Computed values

We ran DFT-HSE06 on vanadium on Mo's site beside O on Te's site in free-standing monolayer 2H-MoTe2 (remark: not checked against measurements) and found that its binding energy (positive if they attract) (between neutral defects) is 0.31 eV.